Calculated properties

According to r2SCAN+D3(BJ), monoclinic Ag8Al7Sn (Cm, no. 8) (well-separated dopants) has a density of states within about 0.4 eV of the Fermi level of 0.267 states/eV per atom.
According to EAM (force field), orthorhombic Ti3Mo2Pt (Cmmm, no. 65) has a shear modulus (Hill average) of 67.48 GPa, a Young's modulus (Hill average) of 179.1 GPa, a Poisson's ratio (Hill average) of 0.327, a longitudinal speed of sound in a polycrystal of 5.422 km/s, a transverse speed of sound in a polycrystal of 2.749 km/s and an elastic Debye temperature of 360.7 K.
According to Stillinger-Weber (force field), rhombohedral Cd3ZnSTe3 (R3m, no. 160) has an elastic constant C44 of 20.59 GPa, a Poisson's ratio (Hill average) of 0.296, a longitudinal speed of sound in a polycrystal of 3.751 km/s, a transverse speed of sound in a polycrystal of 2.019 km/s and an elastic Debye temperature of 215.7 K.
At the DFT (r2SCAN) level, tetragonal Ba2NiPd3P8 (P-4m2, no. 115) shows a volume of 19.3 Å³/atom.
According to HSE12s, the As_Te defect (4-fold site) in trigonal Cr4VTe8 (P-3m1, no. 164) (1/16 substitution) has a net spin moment of the cell of 26.42 μB and a largest spin moment on one atom of 3.497 μB.
At the DFT-PBEsol level, the (110) surface of AuSn (P4/mmm) (14.6 Å film) shows a work function of 4.34 eV.
According to PBEsol+D3, the Pb_P defect (4-fold site) in triclinic Sr2Zn2P3 (P-1, no. 2) (1/12 substitution) (remark: doubtful: it includes the strain energy of another functional's geometry) has a substitution energy of 2.48 eV.
At the PET-OMAD-S (machine-learned potential) level, tetragonal Ti2InAl (P4/mmm, no. 123) shows a bulk modulus of 108 GPa.